Compound	Symmetry	Theory	Result
Li2AuSc2O4Cl	#166	r2SCAN	magnetization M 0.0 μB per atom
Al2TiO5	Pnma	r2SCAN	average volume per atom 10 Å^3/atom